{"compound": "hexagonal ordered Cs0.5Li1.5Pt3", "space_group": "P-62m, hexagonal", "method": "r2SCAN meta-GGA", "surface energy of the most stable facet and termination [J m⁻²]": 0.19, "WF of the most easily formed facet in its most stable termination [eV]": 2.07}
{"compound": "CaAuP", "space_group": "P63/mmc", "method": "r²SCAN+rVV10", "surface energy of the most stable facet and termination [J m⁻²]": 0.93}
{"compound": "Zr5Au2O", "space_group": "I4/mmm", "method": "r2SCAN meta-GGA", "surface energy of the most stable facet and termination [J m⁻²]": 1.32}
{"compound": "orthorhombic Zr3AuO", "space_group": "Cmcm, orthorhombic", "method": "r2SCAN meta-GGA", "surface energy of the most stable facet and termination [J m⁻²]": 1.57, "WF of the most easily formed facet in its most stable termination [eV]": 3.62}